Calculated properties

- Sc4TiAs5, (100) film, about 8 Å thick ({310} on the underlying cubic axes): PBEsol+DMFT largest paramagnetic-state d-shell local moment at long times 0.222 μ_B, highest instantaneous on-site magnetic moment of the d electrons 1.592 μ_B, quasiparticle mass enhancement 1.114
- Heusler TiCo2Al (Fm-3m), point defect Re_Al, 1-in-8 replacement: PBEsol+DMFT largest paramagnetic-state d-shell local moment at long times 0.600 μ_B, highest instantaneous on-site magnetic moment of the d electrons 1.589 μ_B
- cubic Co3Si (Fm-3m), point defect Al_Si, 1-in-8 replacement: PBEsol+DMFT largest paramagnetic-state d-shell local moment at long times 1.567 μ_B, highest instantaneous on-site magnetic moment of the d electrons 1.838 μ_B
- CoPt3 (Pm-3m): PBEsol+DMFT largest paramagnetic-state d-shell local moment at long times 1.672 μ_B, highest instantaneous on-site magnetic moment of the d electrons 1.950 μ_B
- Co8Ga7Ni (Fd-3m), far pair: PBEsol+DMFT largest paramagnetic-state d-shell local moment at long times 0.252 μ_B, highest instantaneous on-site magnetic moment of the d electrons 1.408 μ_B
- rhombohedral La2MnGaO6 (R-3): PBEsol+DMFT largest paramagnetic-state d-shell local moment at long times 3.839 μ_B, highest instantaneous on-site magnetic moment of the d electrons 3.925 μ_B
- tetragonal LaCuZnGa2 (I-4m2), point defect Co_Cu, 1-in-5 replacement: PBEsol+DMFT largest paramagnetic-state d-shell local moment at long times 0.982 μ_B, highest instantaneous on-site magnetic moment of the d electrons 1.635 μ_B
- orthorhombic CaMn2NP(100) slab (Cmcm), 5.3 Å thick layer: PBEsol+DMFT largest paramagnetic-state d-shell local moment at long times 3.550 μ_B, highest instantaneous on-site magnetic moment of the d electrons 3.723 μ_B
- hexagonal ZrCr6P4 (P-6m2): PBEsol+DMFT largest paramagnetic-state d-shell local moment at long times 0.782 μ_B, highest instantaneous on-site magnetic moment of the d electrons 2.099 μ_B
- tetragonal ScRhAu2 (I4/mmm): PBEsol+DMFT largest paramagnetic-state d-shell local moment at long times 0.055 μ_B, highest instantaneous on-site magnetic moment of the d electrons 1.133 μ_B
- tetragonal MgNiSi(100) slab (P4/nmm), 3.8 Å thick layer: PBEsol+DMFT largest paramagnetic-state d-shell local moment at long times 0.040 μ_B, highest instantaneous on-site magnetic moment of the d electrons 0.935 μ_B, quasiparticle mass enhancement 1.089
- MoMn2Al (P4/mmm), (110) surface, 8.3 Å film: PBEsol+DMFT largest paramagnetic-state d-shell local moment at long times 1.758 μ_B, highest instantaneous on-site magnetic moment of the d electrons 2.591 μ_B, quasiparticle mass enhancement 2.768